| formula | symmetry | system | functional | remark | ionization potential [eV] | experiment |
|---|---|---|---|---|---|---|
| InAl₂P₂As(11-20) slab | P3m1, no. 156 | 4.0 Å film | DFT (LDA) | - | 6.05 | - |
| t-HfO₂(100) slab | - | 5.3 Å film | DFT (PBEsol) | - | 4.65 | - |
| ZnGaPS(11-20) slab | R3m, no. 160 | 7.6 Å film | DFT (PBE) | - | 5.73 | - |
| ZrSSe | P3m1, no. 156 | ultrathin sheet, 1 layer | HSE06@PBE | doubtful | 6.20 | - |
| InGaAlP₃(11-20) slab | P3m1, no. 156 | 7.9 Å film | DFT (LDA) | - | 5.65 | - |
| Mg₃P₂(11-20) slab | P-3m1, no. 164 | 12.4 Å film | DFT (r2SCAN) | - | 4.46 | - |
| TiGeO4 | Cmmm | (010) surface, 9.6 Å film | PBE0 | - | 9.03 | - |
| zinc blende SiGe(110) slab | - | 21.8 Å film, hydrogen-capped | DFT (PBE) | - | 4.45 | - |
| InGa₂As₃(100) slab | I-4m2, no. 119 | 8.3 Å film | DFT (r2SCAN) | - | 5.10 | - |
| Na2S | - | (111) film, about 11 Å thick, with Ag for the outermost Na | MS2 | - | 5.37 | - |
| rutile GeO2 | P42/mnm | (001) surface, 7.3 Å film | HSE06@PBE | - | 8.50 | - |
| Rb2Cs2Se3S3 | Cm | (010) surface, 15.9 Å film | DFT (LDA) | - | 4.44 | - |
| LaYO3 | P3m1 | (11-20) surface, 7.6 Å film | WC | - | 4.03 | - |
| ZrSn₂Se₆ | C2/m, no. 12 | ultrathin sheet, 1 layer | DFT (LDA) | - | 5.93 | - |
| monoclinic Ag₂Te(010) slab | - | 6.6 Å film | DFT (LDA) | - | 5.02 | - |
| Si₃Ge(010) slab | Imm2, no. 44 | 6.4 Å film, hydrogen-capped | HSE06@PBE | - | 5.03 | - |
| MgZnO₂(001) slab | I4₁/amd, no. 141 | 4.3 Å film | HSE06@PBE | - | 5.98 | - |
| ZnO(110) slab | F-43m, no. 216 | 6.5 Å film | PBE+D3(BJ)+U | - | 6.35 | ZnO (P63mc): ionisation energy = 7.82 eV (photoemission threshold) |
| SnGe₃(11-20) slab | P3m1, no. 156 | 8.3 Å film, hydrogen-capped | DFT (PBE) | - | 4.62 | - |
| Ga₃PAsSb(010) slab | Cm, no. 8 | 4.1 Å film | DFT (PBE) | - | 5.16 | - |
| InAlCTe(11-20) slab | R3m, no. 160 | 7.2 Å film | DFT (PBE) | - | 4.84 | - |
| In₂CS(11-20) slab | R3m, no. 160 | 7.7 Å film | DFT (PBE) | - | 4.92 | - |
| 4H-SiC(10-10) slab | - | 8.1 Å film, hydrogen-capped | AM05 | - | 4.94 | - |
| scheelite-type YVO₄(001) slab | - | 8.3 Å film | DFT (r2SCAN) | - | 7.59 | - |